Calculated properties

[PET-MAD, by classical dynamics] Li3BP2O8 (P-1), element: Li, temperature: 600, vacancies: 2: base-10 logarithm of the lithium ion conductivity (or its upper limit) at 600 K with 2% vacancies on the lithium sublattice from molecular dynamics using a universal machine-learning potential = -1.53 S/cm, activation energy of lithium self-diffusion with 2% vacancies on the lithium sublattice from molecular dynamics with a universal machine-learning interatomic potential = 0.46 eV